{"formula": "cubic ZrAuAl", "sg": "F-43m", "xc": "PET-OMAD, Reuss's bound at 300 K (on a structure that the potential relaxed and DFT didn't)", "MLIP-predicted bulk modulus (Reuss average) at 300 K [GPa]": 123}
{"formula": "rhombohedral LuNbC2", "sg": "R-3m", "xc": "a learned potential, Reuss's bound at 300 K, on a structure that the potential relaxed and DFT didn't", "MLIP-predicted bulk modulus (Reuss average) at 300 K [GPa]": 220.3}
{"formula": "orthorhombic Lu2CoCuB8", "sg": "Amm2", "xc": "PET-OMat, Reuss's bound at 300 K, on a structure that the potential relaxed and DFT didn't", "MLIP-predicted bulk modulus (Reuss average) at 300 K [GPa]": 184.6}
{"formula": "orthorhombic LuNiCd2", "sg": "Cmcm", "xc": "a learned potential, Reuss's bound at 300 K, on a structure that the potential relaxed and DFT didn't", "MLIP-predicted bulk modulus (Reuss average) at 300 K [GPa]": 80.6}
{"formula": "cubic BaIr4As12", "sg": "Im-3", "xc": "a learned potential, Reuss's bound at 300 K, on a structure that the potential relaxed and DFT didn't", "MLIP-predicted bulk modulus (Reuss average) at 300 K [GPa]": 134.5}
{"formula": "rhombohedral yttrium sesquisulfide (Y2S3)", "sg": "R-3c", "xc": "PET-OMat, Reuss's bound at 300 K (on a structure that the potential relaxed and DFT didn't)", "MLIP-predicted bulk modulus (Reuss average) at 300 K [GPa]": 68}
{"formula": "cubic LaRu4Bi12", "sg": "Im-3", "xc": "a learned potential, Reuss's bound at 300 K, on a structure that the potential relaxed and DFT didn't", "MLIP-predicted bulk modulus (Reuss average) at 300 K [GPa]": 79.4}
{"formula": "half-Heusler MgPtSb", "xc": "PET-OMAD, Reuss's bound at 300 K (on a structure that the potential relaxed and DFT didn't)", "MLIP-predicted bulk modulus (Reuss average) at 300 K [GPa]": 92}
{"formula": "orthorhombic LuFe2B6", "sg": "Immm", "xc": "a learned potential, Reuss's bound at 300 K, on a structure that the potential relaxed and DFT didn't", "MLIP-predicted bulk modulus (Reuss average) at 300 K [GPa]": 224.6}
{"formula": "orthorhombic Mo2GaB2", "sg": "Cmmm", "xc": "a learned potential, Reuss's bound at 300 K, on a structure that the potential relaxed and DFT didn't", "MLIP-predicted bulk modulus (Reuss average) at 300 K [GPa]": 230.4}
{"formula": "tetragonal SrIrSi3", "sg": "I4mm", "xc": "PET-OMat, Reuss's bound at 300 K (on a structure that the potential relaxed and DFT didn't)", "MLIP-predicted bulk modulus (Reuss average) at 300 K [GPa]": 97}
{"formula": "orthorhombic CuZn2Ga", "sg": "Pnma", "xc": "a learned potential, Reuss's bound at 300 K, on a structure that the potential relaxed and DFT didn't", "MLIP-predicted bulk modulus (Reuss average) at 300 K [GPa]": 68.7}
{"formula": "triclinic K2Sr2PbO5", "sg": "P-1", "xc": "a learned potential, Reuss's bound at 300 K, on a structure that the potential relaxed and DFT didn't", "MLIP-predicted bulk modulus (Reuss average) at 300 K [GPa]": 73.7}
{"formula": "hexagonal Zr5CoBi3", "sg": "P63/mcm", "xc": "a learned potential, Reuss's bound at 300 K, on a structure that the potential relaxed and DFT didn't", "MLIP-predicted bulk modulus (Reuss average) at 300 K [GPa]": 108.9}
{"formula": "cubic YbLuNi2", "sg": "Fm-3m", "xc": "a learned potential, Reuss's bound at 300 K, on a structure that the potential relaxed and DFT didn't", "MLIP-predicted bulk modulus (Reuss average) at 300 K [GPa]": 90.6}
{"formula": "Cu3Sb", "sg": "P63/mmc", "xc": "a learned potential, Reuss's bound at 300 K, on a structure that the potential relaxed and DFT didn't", "MLIP-predicted bulk modulus (Reuss average) at 300 K [GPa]": 109.6}